gaseous MgCp(tBu), name: (tert-butyl)(cyclopentadienyl)magnesium
functional: binary-encounter-Bethe (BEB) theory on Hartree-Fock orbitals with an ωB97M-V threshold
remark: not checked against measurements
total electron-impact ionization cross section Q_ion(8 eV): 0.0602 Å²
total electron-impact ionization cross section Q_ion(10 eV): 0.977 Å²
total electron-impact ionization cross section Q_ion(12 eV): 2.24 Å²
total electron-impact ionization cross section Q_ion(15 eV): 4.58 Å²
total electron-impact ionization cross section Q_ion(20 eV): 9.89 Å²
total electron-impact ionization cross section Q_ion(30 eV): 17.6 Å²

gaseous InMe(OAc), name: (acetato)(methyl)indium
functional: binary-encounter-Bethe (BEB) theory on G0W0 levels//ωB97X-D3(BJ)
remark: not checked against measurements
total electron-impact ionization cross section Q_ion(8 eV): 0.0333 Å²
total electron-impact ionization cross section Q_ion(10 eV): 0.307 Å²
total electron-impact ionization cross section Q_ion(12 eV): 0.876 Å²
total electron-impact ionization cross section Q_ion(15 eV): 2.21 Å²
total electron-impact ionization cross section Q_ion(20 eV): 5.35 Å²
total electron-impact ionization cross section Q_ion(30 eV): 10.0 Å²

gaseous GaEt, name: ethylgallium
functional: binary-encounter-Bethe (BEB) theory on G0W0 levels//ωB97X-D3(BJ)
remark: not checked against measurements
total electron-impact ionization cross section Q_ion(8 eV): 0.0934 Å²
total electron-impact ionization cross section Q_ion(10 eV): 0.643 Å²
total electron-impact ionization cross section Q_ion(12 eV): 1.13 Å²
total electron-impact ionization cross section Q_ion(15 eV): 2.37 Å²
total electron-impact ionization cross section Q_ion(20 eV): 4.64 Å²
total electron-impact ionization cross section Q_ion(30 eV): 7.58 Å²

gaseous InH(OEt), name: ethoxohydridoindium
functional: binary-encounter-Bethe (BEB) theory on G0W0 levels//ωB97X-D3(BJ)
remark: not checked against measurements
total electron-impact ionization cross section Q_ion(8 eV): 0.00759 Å²
total electron-impact ionization cross section Q_ion(10 eV): 0.299 Å²
total electron-impact ionization cross section Q_ion(12 eV): 0.927 Å²
total electron-impact ionization cross section Q_ion(15 eV): 2.28 Å²
total electron-impact ionization cross section Q_ion(20 eV): 4.94 Å²
total electron-impact ionization cross section Q_ion(30 eV): 8.72 Å²

gaseous Mo(CO)4(py), name: tetracarbonyl(pyridine)molybdenum
functional: binary-encounter-Bethe (BEB) theory on Hartree-Fock orbitals with an ωB97M-V threshold
remark: not checked against measurements
total electron-impact ionization cross section Q_ion(8 eV): 0.239 Å²
total electron-impact ionization cross section Q_ion(10 eV): 1.43 Å²
total electron-impact ionization cross section Q_ion(12 eV): 2.70 Å²
total electron-impact ionization cross section Q_ion(15 eV): 4.72 Å²
total electron-impact ionization cross section Q_ion(20 eV): 9.22 Å²
total electron-impact ionization cross section Q_ion(30 eV): 17.5 Å²

gaseous AlMe(NMe2), name: (dimethylamido)(methyl)aluminium
functional: binary-encounter-Bethe (BEB) theory on G0W0 levels//ωB97X-D3(BJ)
remark: not checked against measurements
total electron-impact ionization cross section Q_ion(8 eV): 0.0972 Å²
total electron-impact ionization cross section Q_ion(10 eV): 0.738 Å²
total electron-impact ionization cross section Q_ion(12 eV): 1.54 Å²
total electron-impact ionization cross section Q_ion(15 eV): 3.22 Å²
total electron-impact ionization cross section Q_ion(20 eV): 6.80 Å²
total electron-impact ionization cross section Q_ion(30 eV): 11.6 Å²

gaseous SiI, name: iodosilylidyne radical
functional: binary-encounter-Bethe (BEB) theory on G0W0 levels//ωB97X-D3(BJ)
remark: not checked against measurements
total electron-impact ionization cross section Q_ion(8 eV): 0.131 Å²
total electron-impact ionization cross section Q_ion(10 eV): 0.578 Å²
total electron-impact ionization cross section Q_ion(12 eV): 1.80 Å²
total electron-impact ionization cross section Q_ion(15 eV): 3.77 Å²
total electron-impact ionization cross section Q_ion(20 eV): 6.32 Å²
total electron-impact ionization cross section Q_ion(30 eV): 8.94 Å²

gaseous Hf(NMe2)(OMe), name: (dimethylamido)(methoxo)hafnium
functional: binary-encounter-Bethe (BEB) theory on G0W0 levels//ωB97X-D3(BJ)
remark: not checked against measurements
total electron-impact ionization cross section Q_ion(8 eV): 1.12 Å²
total electron-impact ionization cross section Q_ion(10 eV): 2.39 Å²
total electron-impact ionization cross section Q_ion(12 eV): 3.72 Å²
total electron-impact ionization cross section Q_ion(15 eV): 5.85 Å²
total electron-impact ionization cross section Q_ion(20 eV): 9.86 Å²
total electron-impact ionization cross section Q_ion(30 eV): 15.2 Å²

gaseous RuCl(CO)4, name: tetracarbonylchlororuthenium
functional: binary-encounter-Bethe (BEB) theory on G0W0 levels//ωB97X-D3(BJ)
remark: not checked against measurements
total electron-impact ionization cross section Q_ion(8 eV): 0.0118 Å²
total electron-impact ionization cross section Q_ion(10 eV): 0.258 Å²
total electron-impact ionization cross section Q_ion(12 eV): 1.21 Å²
total electron-impact ionization cross section Q_ion(15 eV): 3.12 Å²
total electron-impact ionization cross section Q_ion(20 eV): 6.79 Å²
total electron-impact ionization cross section Q_ion(30 eV): 13.2 Å²

gaseous Co(NH2)(cod), name: amido(1,5-cyclooctadiene)cobalt
functional: binary-encounter-Bethe (BEB) theory on Hartree-Fock orbitals with an ωB97M-V threshold
remark: not checked against measurements
total electron-impact ionization cross section Q_ion(8 eV): 0.261 Å²
total electron-impact ionization cross section Q_ion(10 eV): 0.886 Å²
total electron-impact ionization cross section Q_ion(12 eV): 1.83 Å²
total electron-impact ionization cross section Q_ion(15 eV): 3.93 Å²
total electron-impact ionization cross section Q_ion(20 eV): 8.49 Å²
total electron-impact ionization cross section Q_ion(30 eV): 15.7 Å²

gaseous Rh(CO)(CNMe), name: carbonyl(methyl isocyanide)rhodium
functional: binary-encounter-Bethe (BEB) theory on G0W0 levels//ωB97X-D3(BJ)
remark: not checked against measurements
total electron-impact ionization cross section Q_ion(8 eV): 0.275 Å²
total electron-impact ionization cross section Q_ion(10 eV): 1.43 Å²
total electron-impact ionization cross section Q_ion(12 eV): 2.65 Å²
total electron-impact ionization cross section Q_ion(15 eV): 4.47 Å²
total electron-impact ionization cross section Q_ion(20 eV): 7.85 Å²
total electron-impact ionization cross section Q_ion(30 eV): 12.7 Å²

gaseous NbMe3, name: trimethylniobium
functional: binary-encounter-Bethe (BEB) theory on G0W0 levels//ωB97X-D3(BJ)
remark: not checked against measurements
total electron-impact ionization cross section Q_ion(8 eV): 0.209 Å²
total electron-impact ionization cross section Q_ion(10 eV): 0.844 Å²
total electron-impact ionization cross section Q_ion(12 eV): 2.05 Å²
total electron-impact ionization cross section Q_ion(15 eV): 4.26 Å²
total electron-impact ionization cross section Q_ion(20 eV): 8.20 Å²
total electron-impact ionization cross section Q_ion(30 eV): 13.2 Å²

gaseous Ir(Me-amd), name: (N,N'-dimethylacetamidinato)iridium
functional: binary-encounter-Bethe (BEB) theory on G0W0 levels//ωB97X-D3(BJ)
remark: not checked against measurements
total electron-impact ionization cross section Q_ion(8 eV): 1.62 Å²
total electron-impact ionization cross section Q_ion(10 eV): 3.78 Å²
total electron-impact ionization cross section Q_ion(12 eV): 5.78 Å²
total electron-impact ionization cross section Q_ion(15 eV): 8.88 Å²
total electron-impact ionization cross section Q_ion(20 eV): 14.3 Å²
total electron-impact ionization cross section Q_ion(30 eV): 21.3 Å²

gaseous InMe(NMe3), name: methyl(trimethylamine)indium
functional: binary-encounter-Bethe (BEB) theory on G0W0 levels//ωB97X-D3(BJ)
remark: not checked against measurements
total electron-impact ionization cross section Q_ion(8 eV): 0.529 Å²
total electron-impact ionization cross section Q_ion(10 eV): 1.41 Å²
total electron-impact ionization cross section Q_ion(12 eV): 2.37 Å²
total electron-impact ionization cross section Q_ion(15 eV): 4.44 Å²
total electron-impact ionization cross section Q_ion(20 eV): 8.60 Å²
total electron-impact ionization cross section Q_ion(30 eV): 14.6 Å²

gaseous Sn(NEtMe)2, name: bis(ethylmethylamido)tin
functional: binary-encounter-Bethe (BEB) theory on G0W0 levels//ωB97X-D3(BJ)
remark: not checked against measurements
total electron-impact ionization cross section Q_ion(8 eV): 0.0672 Å²
total electron-impact ionization cross section Q_ion(10 eV): 1.03 Å²
total electron-impact ionization cross section Q_ion(12 eV): 2.31 Å²
total electron-impact ionization cross section Q_ion(15 eV): 5.29 Å²
total electron-impact ionization cross section Q_ion(20 eV): 11.6 Å²
total electron-impact ionization cross section Q_ion(30 eV): 20.3 Å²

gaseous Mo(CO)2(PMe3), name: dicarbonyl(trimethylphosphine)molybdenum
functional: binary-encounter-Bethe (BEB) theory on G0W0 levels//ωB97X-D3(BJ)
remark: not checked against measurements
total electron-impact ionization cross section Q_ion(8 eV): 0.769 Å²
total electron-impact ionization cross section Q_ion(10 eV): 2.21 Å²
total electron-impact ionization cross section Q_ion(12 eV): 3.70 Å²
total electron-impact ionization cross section Q_ion(15 eV): 6.69 Å²
total electron-impact ionization cross section Q_ion(20 eV): 12.8 Å²
total electron-impact ionization cross section Q_ion(30 eV): 21.0 Å²

gaseous Ir(CNMe), name: (methyl isocyanide)iridium
functional: binary-encounter-Bethe (BEB) theory on G0W0 levels//ωB97X-D3(BJ)
remark: not checked against measurements
total electron-impact ionization cross section Q_ion(8 eV): 0.228 Å²
total electron-impact ionization cross section Q_ion(10 eV): 1.74 Å²
total electron-impact ionization cross section Q_ion(12 eV): 3.25 Å²
total electron-impact ionization cross section Q_ion(15 eV): 5.39 Å²
total electron-impact ionization cross section Q_ion(20 eV): 8.64 Å²
total electron-impact ionization cross section Q_ion(30 eV): 12.8 Å²

gaseous CoCp(CO)(NH3), name: ammine(carbonyl)(cyclopentadienyl)cobalt
functional: binary-encounter-Bethe (BEB) theory on Hartree-Fock orbitals with an ωB97M-V threshold
remark: not checked against measurements; a ground state's spin is unsure
total electron-impact ionization cross section Q_ion(8 eV): 0.516 Å²
total electron-impact ionization cross section Q_ion(10 eV): 1.46 Å²
total electron-impact ionization cross section Q_ion(12 eV): 2.46 Å²
total electron-impact ionization cross section Q_ion(15 eV): 3.96 Å²

gaseous SiH2(NH2), name: amidodihydridosilicon
functional: binary-encounter-Bethe (BEB) theory on G0W0 levels//ωB97X-D3(BJ)
remark: not checked against measurements
total electron-impact ionization cross section Q_ion(8 eV): 0.0314 Å²
total electron-impact ionization cross section Q_ion(10 eV): 0.346 Å²
total electron-impact ionization cross section Q_ion(12 eV): 0.714 Å²
total electron-impact ionization cross section Q_ion(15 eV): 1.67 Å²
total electron-impact ionization cross section Q_ion(20 eV): 3.34 Å²
total electron-impact ionization cross section Q_ion(30 eV): 5.58 Å²

gaseous RhCp(N2), name: (cyclopentadienyl)(dinitrogen)rhodium
functional: binary-encounter-Bethe (BEB) theory on G0W0 levels//ωB97X-D3(BJ)
remark: not checked against measurements; a ground state's spin is unsure
total electron-impact ionization cross section Q_ion(8 eV): 0.318 Å²
total electron-impact ionization cross section Q_ion(10 eV): 1.52 Å²
total electron-impact ionization cross section Q_ion(12 eV): 3.08 Å²
total electron-impact ionization cross section Q_ion(15 eV): 5.62 Å²
total electron-impact ionization cross section Q_ion(20 eV): 10.1 Å²
total electron-impact ionization cross section Q_ion(30 eV): 16.7 Å²

gaseous Ir(C2H4)(CO), name: carbonyl(ethylene)iridium
functional: binary-encounter-Bethe (BEB) theory on G0W0 levels//ωB97X-D3(BJ)
remark: not checked against measurements
total electron-impact ionization cross section Q_ion(8 eV): 0.0346 Å²
total electron-impact ionization cross section Q_ion(10 eV): 0.874 Å²
total electron-impact ionization cross section Q_ion(12 eV): 2.16 Å²
total electron-impact ionization cross section Q_ion(15 eV): 4.12 Å²
total electron-impact ionization cross section Q_ion(20 eV): 7.52 Å²
total electron-impact ionization cross section Q_ion(30 eV): 12.3 Å²

gaseous Sc(allyl)3, name: tris(allyl)scandium
functional: binary-encounter-Bethe (BEB) theory on Hartree-Fock orbitals with an ωB97M-V threshold
remark: not checked against measurements
total electron-impact ionization cross section Q_ion(8 eV): 0.102 Å²
total electron-impact ionization cross section Q_ion(10 eV): 1.40 Å²
total electron-impact ionization cross section Q_ion(12 eV): 2.74 Å²
total electron-impact ionization cross section Q_ion(15 eV): 5.27 Å²
total electron-impact ionization cross section Q_ion(20 eV): 10.6 Å²
total electron-impact ionization cross section Q_ion(30 eV): 18.4 Å²

gaseous Cu(MeCp)2, name: bis(methylcyclopentadienyl)copper
functional: binary-encounter-Bethe (BEB) theory on G0W0 levels//ωB97X-D3(BJ)
remark: not checked against measurements
total electron-impact ionization cross section Q_ion(8 eV): 0.215 Å²
total electron-impact ionization cross section Q_ion(10 eV): 1.35 Å²
total electron-impact ionization cross section Q_ion(12 eV): 2.73 Å²
total electron-impact ionization cross section Q_ion(15 eV): 6.07 Å²
total electron-impact ionization cross section Q_ion(20 eV): 12.8 Å²
total electron-impact ionization cross section Q_ion(30 eV): 22.8 Å²

gaseous Nb(NMe2)3, name: tris(dimethylamido)niobium
functional: binary-encounter-Bethe (BEB) theory on G0W0 levels//ωB97X-D3(BJ)
remark: not checked against measurements
total electron-impact ionization cross section Q_ion(8 eV): 0.758 Å²
total electron-impact ionization cross section Q_ion(10 eV): 2.39 Å²
total electron-impact ionization cross section Q_ion(12 eV): 4.22 Å²
total electron-impact ionization cross section Q_ion(15 eV): 7.66 Å²
total electron-impact ionization cross section Q_ion(20 eV): 14.9 Å²
total electron-impact ionization cross section Q_ion(30 eV): 24.8 Å²